Calculated properties

formula  observed  theory  theoretical minimum direct band gap [eV]
R-niobium(V) oxide  Nb2O5 (orthorhombic, Pbam): band gap 3.5 eV  DFT (PBEsol)  2.862